DFT results

1. hydroxylated monoclinic HfO2(-111) surface (2.3 terminal OH/nm², 2.3 bridging OH/nm²), surface Hf atom (bonded to 6 O, and to I of the adsorbate; 1.9 Å below the adsorbate-free surface's top heavy atom; one of 2 alike) beside the adsorbed product of the step O-H* + HfI4 → O-HfI3* + HI, coverage 0.76 per nm²: r2SCAN ΔSCF on r2SCAN+rVV10 geometries (remark: its lab check passed, but had no case like this; the product may have lower forms; less sure for a transition metal in a compound) Hf 4f7/2 binding energy shift relative to the substrate peak 0.03 eV, initial-state Hf 4f7/2 chemical shift referenced to the substrate signal 0.09 eV, core-hole screening contribution to the Hf 4f7/2 BE shift relative to the substrate signal -0.06 eV
2. clean Co(0001) surface, Hf atom (in Cl3Hf; bonded to 3 Cl, and to 2 Co of the surface) of the adsorbed product of the step HfCl4 → HfCl3* + Cl*, coverage 1.19 per nm²: r2SCAN ΔSCF on r2SCAN+rVV10 geometries (remark: not checked against measurements; the product may have lower forms; less sure for a transition metal in a compound) work-function-corrected Hf 4f7/2 binding energy shift vs. Hf with 4 bonded Cl neighbours in HfCl4 vapour (Φ of the adsorbate-free surface added) -3.48 eV, initial-state Hf 4f7/2 binding energy shift (vs. Hf bound to 4 Cl in gaseous HfCl4, work function of the adsorbate-free surface added) -0.57 eV, screening contribution ΔE_scr to the Hf 4f7/2 XPS shift from Hf with 4 Cl nearest neighbours in HfCl4 vapour, after adding the surface's pre-adsorption work function -2.91 eV